compound & symmetry & case & functional & remark & result \\
\hline
NH$_3$-induced splitting of SiF$_3$-OSiH$_3$ (SiO$_2$ model cluster) at its Si–O bond under aqueous conditions & - & 1 M etchant, 3 more waters treated explicitly, associative channel & r²SCAN-D4/SMD//B3LYP-D4 & this method missed its lab check; no saddle was found, so a constrained structure stands in for it & G$_{rel}$ of the 1st TS (forming Si–O bond, 25 °C, zero at separated reactants) 30.5 kJ/mol \\
5-coordinated surface site of GaF$_3$ (01$\bar{1}$2) & - & reaction Ga* + 3 F* + HCl(g) → Ga vacancy + GaF2Cl(g) + HF(g) at a top Ga atom (originally bonded to 5 F), 2.01 nm² supercell & r²SCAN+rVV10 & this method missed its lab check on which materials etch & overall energy of reaction per atom etched 4.34 eV \\
a-SiO$_2$ (4.1 OH/nm²) & - & reaction O-H* + Ru(EtCp)2 → O-Ru(EtCp)* + EtCpH (Ru(EtCp)2 = bis(ethylcyclopentadienyl)ruthenium) at a full inhibitor layer of pivalic acid (bound by tBuCOOH + OH* → C5H9O2* + H2O; 2.8 per nm²), 1.45 nm² slab cell, gas phase at 10 Pa & transition-state theory on optB88-vdW//r²SCAN+rVV10 & not checked against measurements; one patch of a glass that a learned potential made; the slab has a lower form; with estimated vibrations & log10 of the net rate per site in s⁻¹ at 150 °C, ignoring competing reactions -30.3; log10 of the net rate per site in s⁻¹ at 250 °C, ignoring competing reactions -25.2; log10 of the net rate per site in s⁻¹ at 350 °C, ignoring competing reactions -21.6 \\
β-Si3N4 & P63/m & interstitial Mg, charge +2, no free-carrier scattering, 1e20 defects/cm³ & r²SCAN + T-matrix and Boltzmann transport & this method missed its lab check on dopants that give free carriers; the defect's scattering is probably a little low; this method makes the pure crystal's conductivity far too high; rough, as an atom is too loosely held to be harmonic & in-plane (⊥ c) lattice thermal conductivity at 300 K 104 W/(m·K); lattice contribution to the thermal conductivity in the c direction at 300 K 229 W/(m·K) \\
HfBr4 adsorbed on 4H-SiC(0001), with one OH on each top Si atom & - & coverage 1.02 per nm², intact & r²SCAN+rVV10 & an idealized termination & d$_{min}$(Hf_ads-O_surf) 2.27 Å; shortest donor-H-to-acceptor distance in O-H···Br hydrogen bonds from the surface 2.15 Å; largest change in d(Br–Hf) from the free to the adsorbed molecule 0.213 Å \\
the gas-phase ligand exchange Rh(CH2CHCH2)3 + Al(CH3)3 → Rh(CH2CHCH2)2(CH3) + Al(CH2CHCH2)(CH3)2 & - & - & PBE0-D3(BJ)//ωB97X-D3(BJ) & not checked against measurements; the saddle lies below the separated products; part of the path wasn't followed, so the barrier may be higher; a lower saddle may exist & activation enthalpy at 298 K relative to the separated reactants on the singlet surface 50.6 kJ/mol \\
skutterudite IrP$_3$ & - & - & optB88-vdW//rev-vdW-DF2 & on a k-mesh that can miss the band edges & theoretical energy gap 0.19 eV \\
gaseous ZrCl3(acac)⁺ & - & doublet, cation of: (acetylacetonato)trichlorozirconium & ωB97X-D3(BJ) & - & ZPE 3.136 eV \\
acid hydrolysis of the P-O bond in PH(O)(OCH$_2$CH$_3$)-OCH$_2$CH$_3$ by aqueous H$_3$O⁺ & - & 1 M etchant, 3 more waters treated explicitly, associative channel & r²SCAN-D4/SMD//B3LYP-D4 & this method missed its lab check; in ωB97M-V/SMD it lies below a neighboring minimum, so is no barrier from that side; probably too high, as the hydronium must stay beside the bond & TS3 free energy vs. free reactants (H transfer with P-O bond rupture, 25 °C) 87.4 kJ/mol \\
low-density amorphous structure of InGaZnO$_4$ at 5.24 grams per cubic centimetre & - & O atom (neighbours Ga at 1.86 Å (which has 4 O), Zn at 1.95 Å (4 O), In at 2.11 Å (5 O)), quenched structure 1, no defects & DFT (r2SCAN) & not checked against measurements; a learned potential made the glass & O 1s XPS binding energy shift (initial-state approximation) referenced to the mean of all O sites in the defect-free film -0.18 eV \\
V_O containing one H in amorphous In_1Ga_1Zn_4O_x & - & charge state +1, H bonded to two Zn atoms (1.65 and 1.66 Å), closest O 2.94 Å away from H & DFT (r2SCAN) & a learned potential made the glass; this method's wavenumbers just missed their lab check & largest harmonic wavenumber of the hydrogen vibrations 1464 1/cm; Bader charge on H -0.39 e \\
elementary step Mo(CH$_3$)I$_3$* + H* → MoI$_3$* + CH$_4$* on Mo(110) & - & - & optB88-vdW//rev-vdW-DF2 & the same calculation in rev-vdW-DF2 missed its lab check; the path may rise further; only an estimate, as no saddle converged & E$_{TS}$ − E$_{IS}$, with the reactants adsorbed separately as the initial state 0.96 eV \\
a-In-Ga-O (cation ratio In:Ga = 3:1) & - & O atom (neighbours Ga at 1.93 Å (which has 5 O), In at 2.08 Å (4 O), In at 2.24 Å (6 O), In at 2.30 Å (5 O); 2.91 Å from the defect) at an O vacancy (charge +1; the missing O was bonded to 3 In; nearest metals In at 2.1 Å, In at 2.3 Å, In at 2.4 Å, In at 2.8 Å and Ga at 3.7 Å) & DFT (r2SCAN) & a learned potential made the glass; it may ionize in a larger cell; this form is never the stable one in HSE06 & s contribution to the local spin moment in the PAW sphere 0.007 electrons; on-site p spin magnetisation within the PAW radius 0.056 electrons \\
the aqueous cleavage of the Si-Si bond of SiH2(OH)-SiH2BH3⁻ (a cluster model of boron-doped silicon) by water & - & 3 further explicit waters, in pure water, direct path with no adduct & PBE0-D3(BJ)/SMD//B3LYP-D4 & this method missed its lab check & free energy of the pre-reaction complex with respect to the isolated reactants at 25 °C 11.8 kJ/mol; free-energy barrier from the separated reactants for Si–O bond formation and Si–Si bond cleavage with 4 hydrogen transfers at 25 °C 166.1 kJ/mol; relative Gibbs energy of the post-reaction complex (25 °C, separated reactants as zero) -77.1 kJ/mol \\
gas-phase dissociative ionization e⁻ + TiCpBr → TiCp⁺ + Br + 2 e⁻ & - & - & r²SCAN-D4//ωB97X-D3(BJ) & not checked against measurements & thermochemical reaction threshold ΔE(0 K) 10.45 eV \\
CH$_3$C(C)CH$_3$ on Rh(111) & - & - & rev-vdW-DF2 & - & Bader charge on the adsorbate (net) -0.23 e; adsorbate-induced work function change, one adsorbate per 1.01 nm² -0.68 eV; maximum harmonic vibrational wavenumber of the adsorbate 2994 1/cm \\